GFN1-xTB (tight binding) gives Si3CGe2 (#44) (+1% uniaxial strain along [010]) a D(E) averaged from about 0.2 eV below to about 0.2 eV above EF of 0.054 states/eV per atom, an energy difference ΔE with respect to the unstrained lattice of 0.839 meV/atom and an applied uniaxial stress (σ > 0 for tension) of 1.468 GPa.